DFT results

Within optB86b-vdW, the (10-10) face of hexagonal Cu3 Ir1 in #194 (13.4 Å thick film) (remark: doubtful: it includes the strain energy of another functional's geometry) is found to have an E_surf of 2.23 J/m². The (110) surface of NiTaO4 in I41md (4.6 Å film) was studied in PET-OMat-S (machine-learned potential), where its E_surf equals 0.88 J/m². The (010) surface of WPt5 in Cmmm (5.9 Å film) was studied in EAM (force field), where its E_surf equals 1.91 J/m². The (001) face of orthorhombic Ge1 Ti3 in #63 (9.1 Å thick film) was studied in DFT-r2SCAN, where its E_surf equals 2.02 J/m². The (010) face of orthorhombic Fe2 Ga1 Mn1 in #71 (6.0 Å thick film) was studied in DFT (LDA) (remark: doubtful: it includes the strain energy of another functional's geometry), where its E_surf equals 2.66 J/m². Within MACE-MPA-0 (machine-learned potential), the (010) surface of HfTiNiSi3 in Amm2 (7.4 Å film) is found to have an E_surf of 1.77 J/m². Within PET-MAD-S 1.6 (machine-learned potential), the (001) surface of SrCa2Ir in Cmcm (18.4 Å film) is found to have an E_surf of 0.53 J/m². Within HSEsol, the (10-10) face of D019 Fe3Ga in #194 (4.4 Å thick film) (remark: doubtful: it includes the strain energy of another functional's geometry) is found to have an E_surf of 1.82 J/m². The (11-20) face of hexagonal Cu1 Ni1 Si1 Sr1 in #187 (10.1 Å thick film) was studied in DFT-r2SCAN, where its E_surf equals 1.21 J/m². Within BEEF-vdW, the (010) face of monoclinic Hf1 N6 Sc5 in #12 (4.7 Å thick film) (remark: doubtful: it includes the strain energy of another functional's geometry) is found to have an E_surf of 2.86 J/m². The (001) face of orthorhombic Au6 Cu5 in #71 (5.9 Å thick film) was studied in DFT-r2SCAN, where its E_surf equals 1.19 J/m². The (100) face of tetragonal Mo1 Ta1 in #129 (6.4 Å thick film) was studied in SevenNet-l3i5 (machine-learned potential), where its E_surf equals 2.62 J/m².